Simulation summary

Within r2SCAN+rVV10, Ca(ClO2)2 (Ccce) is found to have a mean on site force constant (Ca) of 120 N/m, a mean on site force constant (Cl) of 385 N/m and a mean on site force constant (O) of 205 N/m. Within DFT (r2SCAN), NaH2PO4·2H2O (P212121) is found to have a mean on site force constant (Na) of 55 N/m, a mean on site force constant (H) of 243 N/m, a mean on site force constant (P) of 1055 N/m and a mean on site force constant (O) of 453 N/m. Na3AsS3 (No. 198) was studied in DFT (r2SCAN), where its mean on site force constant (Na) equals 31 N/m, its mean on site force constant (As) equals 193 N/m and its mean on site force constant (S) equals 93 N/m. Sr2AlSbTe5 (No. 36) was studied in r2SCAN+rVV10, where its mean on site force constant (Sr) equals 51 N/m, its mean on site force constant (Al) equals 127 N/m, its mean on site force constant (Sb) equals 81 N/m and its mean on site force constant (Te) equals 78 N/m. Within r2SCAN+rVV10, AgInP2Se6 (No. 163) is found to have a mean on site force constant (Ag) of 23 N/m, a mean on site force constant (In) of 98 N/m, a mean on site force constant (P) of 281 N/m and a mean on site force constant (Se) of 119 N/m. AgNO3 (No. 161) was studied in DFT (r2SCAN), where its mean on site force constant (Ag) equals 48 N/m, its mean on site force constant (N) equals 876 N/m and its mean on site force constant (O) equals 356 N/m. β-RbCuC2 was studied in DFT (r2SCAN), where its mean on site force constant (Rb) equals 27 N/m, its mean on site force constant (Cu) equals 197 N/m and its mean on site force constant (C) equals 553 N/m. orthorhombic MgGeN2 was studied in DFT (r2SCAN), where its mean on site force constant (Mg) equals 181 N/m, its mean on site force constant (Ge) equals 448 N/m and its mean on site force constant (N) equals 305 N/m. Sr3Cu2Fe2O5S2 (No. 139) was studied in DFT (r2SCAN), where its mean on site force constant (Sr) equals 104 N/m, its mean on site force constant (Cu) equals 37 N/m, its mean on site force constant (Fe) equals 263 N/m, its mean on site force constant (O) equals 158 N/m and its mean on site force constant (S) equals 103 N/m. HoCoC2 (No. 38) was studied in DFT (r2SCAN), where its mean on site force constant (Ho) equals 149 N/m, its mean on site force constant (Co) equals 250 N/m and its mean on site force constant (C) equals 353 N/m. Within DFT (r2SCAN), NaBaSc(BO3)2 (R-3) is found to have a mean on site force constant (Na) of 38 N/m, a mean on site force constant (Ba) of 116 N/m, a mean on site force constant (Sc) of 272 N/m, a mean on site force constant (B) of 613 N/m and a mean on site force constant (O) of 304 N/m. C10H20CaN2O8S2 (No. 2) was studied in r2SCAN+rVV10, where its mean on site force constant (Ca) equals 139 N/m, its mean on site force constant (C) equals 829 N/m, its mean on site force constant (O) equals 385 N/m, its mean on site force constant (N) equals 826 N/m, its mean on site force constant (H) equals 230 N/m and its mean on site force constant (S) equals 1198 N/m. C6H4CuN6O2 (No. 11) was studied in r2SCAN+rVV10, where its mean on site force constant (Cu) equals 209 N/m, its mean on site force constant (C) equals 836 N/m, its mean on site force constant (O) equals 413 N/m, its mean on site force constant (N) equals 610 N/m and its mean on site force constant (H) equals 236 N/m. Within r2SCAN+rVV10, RbPrS2 (R-3m) is found to have a mean on site force constant (Rb) of 37 N/m, a mean on site force constant (Pr) of 126 N/m and a mean on site force constant (S) of 84 N/m. AgAl3As2Se2 (No. 115) was studied in DFT (r2SCAN), where its mean on site force constant (Ag) equals 47 N/m, its mean on site force constant (Al) equals 160 N/m, its mean on site force constant (As) equals 183 N/m and its mean on site force constant (Se) equals 126 N/m. Within DFT (r2SCAN), La7Pd3 (No. 186) is found to have a mean on site force constant (La) of 51 N/m and a mean on site force constant (Pd) of 44 N/m. CaMg14CoO16 (No. 123) was studied in r2SCAN+U, where its mean on site force constant (Ca) equals 296 N/m, its mean on site force constant (Mg) equals 178 N/m, its mean on site force constant (Co) equals 194 N/m and its mean on site force constant (O) equals 189 N/m. TlSb3F18 (No. 147) was studied in r2SCAN+rVV10, where its mean on site force constant (Tl) equals 252 N/m, its mean on site force constant (Sb) equals 786 N/m and its mean on site force constant (F) equals 165 N/m. Within r2SCAN+rVV10, Ba2HOAt (No. 12) is found to have a mean on site force constant (Ba) of 94 N/m, a mean on site force constant (O) of 82 N/m, a mean on site force constant (H) of 39 N/m and a mean on site force constant (At) of 31 N/m. AgMgNiF6 (No. 15) was studied in r2SCAN+U, where its mean on site force constant (Ag) equals 181 N/m, its mean on site force constant (Mg) equals 192 N/m, its mean on site force constant (Ni) equals 259 N/m and its mean on site force constant (F) equals 112 N/m. Within r2SCAN+U+rVV10, CsTl2MnCl5 (No. 140) is found to have a mean on site force constant (Cs) of 32 N/m, a mean on site force constant (Tl) of 25 N/m, a mean on site force constant (Mn) of 131 N/m and a mean on site force constant (Cl) of 49 N/m. Within DFT (r2SCAN), Au7P10I (No. 162) is found to have a mean on site force constant (Au) of 104 N/m, a mean on site force constant (P) of 240 N/m and a mean on site force constant (I) of 32 N/m. Within DFT (r2SCAN), BiP4O12 (No. 15) is found to have a mean on site force constant (Bi) of 179 N/m, a mean on site force constant (P) of 905 N/m and a mean on site force constant (O) of 358 N/m. Within r2SCAN+U, La2Ni2O5 (No. 15) is found to have a mean on site force constant (La) of 170 N/m, a mean on site force constant (Ni) of 288 N/m and a mean on site force constant (O) of 169 N/m. Within DFT (r2SCAN), KCrP2S7 (No. 5) is found to have a mean on site force constant (K) of 13 N/m, a mean on site force constant (Cr) of 188 N/m, a mean on site force constant (P) of 371 N/m and a mean on site force constant (S) of 159 N/m. Within r2SCAN+rVV10, K4HgSb2 (No. 166) is found to have a mean on site force constant (K) of 22 N/m, a mean on site force constant (Hg) of 90 N/m and a mean on site force constant (Sb) of 72 N/m. Ca2BiCrO6 (No. 36) was studied in r2SCAN+U, where its mean on site force constant (Ca) equals 121 N/m, its mean on site force constant (Bi) equals 247 N/m, its mean on site force constant (Cr) equals 703 N/m and its mean on site force constant (O) equals 195 N/m. Within r2SCAN+U, Sr2YMoO6 (P21/c) is found to have a mean on site force constant (Sr) of 102 N/m, a mean on site force constant (Y) of 261 N/m, a mean on site force constant (Mo) of 479 N/m and a mean on site force constant (O) of 166 N/m. ZnGa2TeSe3 (No. 1) was studied in r2SCAN+rVV10, where its mean on site force constant (Zn) equals 94 N/m, its mean on site force constant (Ga) equals 150 N/m, its mean on site force constant (Te) equals 131 N/m and its mean on site force constant (Se) equals 130 N/m. BaSeS2 (No. 113) was studied in r2SCAN+rVV10, where its mean on site force constant (Ba) equals 64 N/m, its mean on site force constant (Se) equals 146 N/m and its mean on site force constant (S) equals 104 N/m. Within DFT (r2SCAN), FeCo3Ga2 (No. 123) is found to have a mean on site force constant (Fe) of 191 N/m, a mean on site force constant (Co) of 160 N/m and a mean on site force constant (Ga) of 157 N/m. Within r2SCAN+rVV10, Ba5SnTe6 (C2/m) is found to have a mean on site force constant (Ba) of 61 N/m, a mean on site force constant (Sn) of 25 N/m and a mean on site force constant (Te) of 54 N/m.